Formula; Symmetry; System; Functional; Remark; Result
WPt3Cu2(1 0 1) slab; P4/mmm; 10.7 Å thick layer; rMS-RPBEl; -; density of electronic states g(E) within roughly 0.2 eV on either side of the Fermi level 0.663 states/eV per atom
Al3P2As; P3m1; neutral Al-on-P antisite (site 1 of 2), 24-atom cell; r²SCAN; -; "avg. 1NN radial relaxation around the defect (+ outward, − inward) 0.161 Å; maximum atomic displacement in the host lattice 0.195 Å"
BaPdS2; -; (110) film, about 11 Å thick; HSE06; -; computed bandgap energy 1.54 eV
Hf3PtS4Te4; P2/m; sheet, 2 layers; r2SCAN+D3(BJ)-ATM; -; workfunction 4.99 eV
Ca3ZnAl3Ge2(10-10) slab; P-62m; 6.0 Å thick layer; r²SCAN; -; "mean NN distance 2.806 Å; film thickness measured between the outermost atomic centers 5.316 Å; minimum distance between any two atoms 2.688 Å"
HfGeO4 (hafnium germanate); C2/c; In_Hf, 1-in-4 replacement; mBJ; -; "total spin magnetic moment of the cell 1 μB; maximum local spin moment 0.163 μB"
InGa6AsSb6; Cm; neutral V_Ga (site 2 of 6), 42-atom simulation cell; r²SCAN; -; computed occupied-unoccupied gap 0.000 eV
TiCoP; Pnma; (010) surface, 3.5 Å film; LDA; -; workfunction 4.51 eV
Cd6S2Se3Te; P31m; neutral Cd vacancy (next to 2 S, 1 Se and 1 Te), 36-atom cell; SCAN+rVV10; doubtful: the moment doesn't fit the electron count, so bands are partly filled on this k-mesh; "total spin magnetic moment of the cell 1.25 μB; maximum local spin moment 0.337 μB"
Ti5AuIn4; P4/mmm; -; PBEsol; -; "density of electronic states g(E) within roughly 0.2 eV on either side of the Fermi level 0.857 states/eV per atom; isotropic shear modulus μ (Hill approximation) 59.80 GPa; Young's modulus E in the Hill approximation 153.3 GPa; C11 182.3 GPa; C12 73.29 GPa; C13 93.44 GPa"
Sc5SiS5; C2/m; (100) surface, 5.5 Å film; r²SCAN; -; γ_surf 1.66 J/m2
TiGeO4; Pmmm; -; v2-sregTM; -; "computed widest DOS gap near the Fermi level EF 1.724 eV; computed occupied-unoccupied gap 1.724 eV"
AgCd2GaS2Se2; Cm; Bi_Se (next to 3 Cd and 1 Ga), 1-in-8 replacement; r²SCAN; -; "a-axis length 15.38 Å; b-axis lattice constant 4.067 Å; unit-cell edge length c 7.303 Å; mean dopant–neighbour distance over the 4 closest atoms 2.795 Å; change in cell volume per atom 1.858 %"
NaSrLaF6; P3; -; SevenNet-0 (machine-learned potential); -; incompressibility 62 GPa
Ni2AuSn4; R-3m; Cd_Au, 1-in-4 replacement; LDA; -; density of electronic states g(E) within roughly 0.4 eV on either side of the Fermi level 0.398 states/eV per atom
Zn4SSe2Te; Amm2; Al_Zn (next to 2 Se and 2 Te), 1-in-16 replacement; PBEsol; -; substitution energy E_sub 0.72 eV
HfFe6Ga6; Immm; neutral Fe vacancy (site 2 of 2), 26-atom cell; PBEsol; -; "density of electronic states g(E) within roughly 0.4 eV on either side of the Fermi level 0.638 states/eV per atom; spin polarization near the Fermi level -18.81 %; total spin magnetic moment of the cell 18.29 μB; maximum local spin moment 1.911 μB"
CoNiAg14; Cmmm; -; mBEEF; -; magnetization M 0.12 Bohr magnetons per atom
Ca2Zn6Si3; P31m; neutral V_Zn (4-fold site), 33-atom simulation cell; PBEsol; -; density of electronic states g(E) within roughly 0.4 eV on either side of the Fermi level 0.286 states/eV per atom
Hf2TiNi; P4/mmm; (110) surface, 11.0 Å film; HSE06; doubtful: it includes the strain energy of another functional's geometry; γ_surf 1.71 J/m2
La6Al7; R-3m; -; r2SCAN+rVV10; -; formation energy -0.43 eV/atom
B27-titanium monoboride; -; Se_B, 1-in-16 replacement; r²SCAN; -; density of electronic states g(E) within roughly 0.4 eV on either side of the Fermi level 0.458 states/eV per atom
Mg3Pt12Bi; P4/mmm; Ni_Pt (site 3 of 5), 1-in-24 replacement; r2SCAN+rVV10; doubtful: it includes the strain energy of another functional's geometry; substitution energy E_sub 0.45 eV
InGaAl3As5; Cm; -; PBEsol; -; formation energy -0.36 eV/atom